Calculated properties

We ran r2SCAN meta-GGA on tetragonal Br2PSbSr4 (I-4m2) and found that its volume per atom is 34.3 Å3/atom. When monoclinic GeMnPdSiSr (C2) is calculated with PET-OMat-S (machine-learned potential), the volume per atom is 18.4 Å3/atom. When monoclinic As2BaSb (C2/m) is calculated with HSE06 hybrid DFT, the calculated E_gap is 0.72 eV. When rhombohedral bismuth selenide Bi2Se3 (R-3c) is calculated with rSCAN, the calculated E_gap is 0.97 eV. Measurements on Bi2Se3 (phase not stated) find a band gap of 0.3 eV (bulk, approximate). When MgAg2GeS4 (P-42m) is calculated with DFT-LDA, the heat of formation is -0.58 eV/atom. We ran AK13 on orthorhombic Cd2SSe3Zn2 (Amm2) and found that its harmonic average of the effective mass of holes over crystal directions is 0.456 m_0. When GeSb2Te4 (R3m) (+2% biaxial strain in the (0001) plane) is calculated with rVV10, the frequency of the lowest Γ-point optical mode (negative values denote imaginary frequencies) is 31.07 cm⁻¹. We ran PBE0 on HfTiSi2S8 (I-4m2) (-1.5% uniaxial strain along [100]) and found that its calculated E_gap is 2.56 eV. We ran optB86b-vdW on orthorhombic V4Mo3W intermetallic (Fmmm) (remark: doubtful: it includes the strain energy of another functional's geometry) and found that its enthalpy of mixing ΔH_mix from the Cmmm end members VMo and VW is 1.180 meV per atom. When Sc2InY2N5 (I4mm) is calculated with PET-OMAD-S (machine-learned potential), the frequency of the lowest Γ-point optical mode (negative values denote imaginary frequencies) is 91.87 cm⁻¹. When Mg3AgZn2 (P4/mmm) is calculated with DFT-LDA, the calculated E_gap is 0.00 eV. We ran r²SCAN+D3(BJ) on rhombohedral S2Sb2Se (R-3m) and found that its heat of formation is -0.28 eV/atom.